harmonic transition-state theory on rev-vdW-DF2 predicts that the reaction Ru(CH2CHCH2)2(cod)* → Ru(cyclo[CCH2CH2CHCHCH2CH2CH])(CH2CHCH2)2* + H* on Ru(0001) precovered with 10.1 H per nm² (1.59 nm² cell, cod: 1,5-cyclooctadiene) (remark: this method missed its lab check on clean surfaces' barriers; the search may have missed a lower arrangement of the layer; any barrier to entering the layer is left out; may be too fast, as any rise to the separated fragments isn't counted) has a log10 of the reactive uptake coefficient at 300 °C, excluding site blocking by the layer of -2.3.
DD-r²SCAN predicts that substitutional beryllium on the silicon site paired with substitutional scandium on the silicon site (Be$_\text{Si}$–Sc$_\text{Si}$) in 4H-SiC (space group P6$_{3}$mc, #186) (lowest formation energy configuration for each q) (remark: not checked against measurements) has a trace of the relaxation volume tensor for q = -2, E$_{F}$ at the VBM of 8.1 Å3, a relaxation volume at charge -2, Fermi level at the bottom of the conduction band of 7.1 Å3, a biaxial strain coefficient of the formation energy ((001) plane, tensile strain positive) in charge state -2, Fermi energy at the valence-band maximum of -250 meV/%, a lowest slope of formation energy vs. tensile strain among defect orientations, uniaxial stress along [100], charge -2, Fermi level at the valence band maximum of -100 meV/% and a max ∂E$_{form}$/∂ε for [100] uniaxial stress, tension positive, maximum taken over orientations, charge state q = -2, ε$_{F}$ = VBM of -99 meV/%.
HSE06-D3(BJ) gives the band of the Si-O stretch of OH bonded to Hf and Si (one mode per cell) at the reacting site before the step (O)2HfCl2* + H2O → (O)2HfCl(OH)* + HCl (earlier: HfCl4 binds at O-H and loses Cl as HCl, then the grafted group loses Cl as HCl to another O-H) on amorphous SiO$_{2}$ surface model (OH coverage = 4.1 nm⁻²) (1.5 nm² surface cell) (remark: one small patch, and a learned potential made the glass) a mean bond length ⟨r⟩ of the stretching bonds of 1.675 Å.
PW6B95-D3(BJ)//ωB97X-D3(BJ) predicts that the gas-phase abstraction Cu(P(CH3)3)Cp + OH → Cu(P(CH2)(CH3)2)Cp + H2O (remark: the same calculation in ωB97M-V missed its lab check on transition metals' reaction enthalpies) has a H(products) − H(reactants) at 298 K of -72.9 kJ mol⁻¹.
DFT-PBEsol gives monoclinic P21/c HfO$_{2}$ with 3.12% anion-site C doping and 3.12% of O sites vacant for charge compensation (supercell of Hf$_{32}$C$_{2}$O$_{60}$, σ$_{ij}$ = 0 for all components) a ⟨ε^S⟩, static relative permittivity of 18.1, a lowest eigenvalue of the clamped static dielectric tensor of 15.8, a second-largest principal static permittivity at constant strain of 19.0 and an ε$_{max}$^S (static, largest principal value) of 19.6.
r²SCAN+rVV10 gives the reaction O-H* + O-TiCl3* → (O)2TiCl2* + HCl (later ligand exchange; following O-H* + TiCl4 → O-TiCl3* + HCl; the grafted Ti is bonded to one O and two OH of the surface) on hydroxylated (0001) surface of α-Al$_{2}$O$_{3}$ with a bridging OH density of 15.3 nm⁻² (1.37 nm² supercell) (remark: not checked against measurements) an energy of reaction to the separated products, best of the sites examined of 1.14 eV.
DFT-r2SCAN predicts that ZrO$_{2}$:Lu (Pca2₁, 6.25% cation-site substitution, 1.56% of O sites vacant for charge balance) ((111) epitaxial film, biaxial strain of -2%, alloy modelled by one Zr$_{30}$Lu$_{2}$O$_{63}$ SQS, spatially uniform switching by oxygen transit through the metal planes, via Pbcm) (remark: not checked against measurements) has a switching barrier E$_{b}$ of 135.5 meV per formula unit, an energy offset of the reversed-polarization state from the starting state, without dopant migration of 6.9 meV per formula unit and a half the switched polarization along c of 67.0 μC/cm2.
ωB97M-V/SMD//B3LYP-D4 gives the first intermediate in the aqueous cleavage of the Zr-O bond of Zr(OH)3-OZr(OH)3 (a cluster model of ZrO2) by HO2⁻ (keeping its O-O bond) (3 further explicit waters, etchant at 1 mol/L, a path on which the metal first binds the new group; at this point: with the bond whole and a new group other than water on the metal) a Zr-O Wiberg bond order (bond to the leaving group) of 0.44.
RPBE ΔSCF on r²SCAN+rVV10 geometries predicts that a surface Al atom (bonded to 6 Ni and 3 Al, and to Cl of the adsorbate; 0.1 Å above the adsorbate-free surface's top heavy atom) beside intact adsorbed WOCl4 on bare NiAl(110) (coverage 1.08 per nm²) (remark: its lab check passed, but had no case like this; partly dissociated, with a bond stretched by over 18%; its calibration, in a metal, may not carry over) has a binding energy of the Al 2p3/2 photoemission line (zero at the Fermi level, calibrated using one measured line) of 72.90 eV.
optB88-vdW//rev-vdW-DF2 gives the reaction Co(acac)2(g) + 2 SiH2I2(g) → CoSi2(s) + 3/2 CH3CCC(CH3)O(g) + 5/2 CO(g) + 5/2 H2(g) + 4 HI(g) (acac: acetylacetonate) (remark: this method missed its lab check, putting depositions too far uphill) a ΔE$_{elec}$ of reaction of 7.89 eV, a Gibbs free energy of reaction at 200 °C and 1 bar partial pressure of each gas of 1.69 eV, a Gibbs free energy of reaction at 300 °C and 1 bar partial pressure of each gas of 0.59 eV and a Gibbs free energy of reaction at 400 °C and 1 bar partial pressure of each gas of -0.51 eV.
DFT-r2SCAN gives substitutional palladium on the aluminum site (Pd$_\text{Al}$) in YAl$_{3}$N$_{4}$ (space group Cm, #8) (atomically ordered alloy, substitution at the 2a Wyckoff site, 4 neighbouring N atoms, average site–N distance 1.95 Å) a palladium Bader net charge at a total defect charge of +3 of 0.45 e, a palladium Bader net charge at a total defect charge of +2 of 0.35 e, a palladium Bader net charge at a total defect charge of 0 of 0.61 e, a palladium Bader net charge at a total defect charge of -2 of 0.10 e and a palladium Bader net charge at a total defect charge of -3 of -0.36 e.
HISS + transition-state theory with r²SCAN prefactors predicts that H interstitial in an amorphous In-Zn mixed oxide (In:Zn = 1:2 by moles of metal) (remark: a learned potential made the glass; the activation energy is too high, to judge by measurements) has a standard deviation across samples of the Arrhenius activation energy of defect diffusion, charge state +1, 100 to 400 °C of 0.15 eV.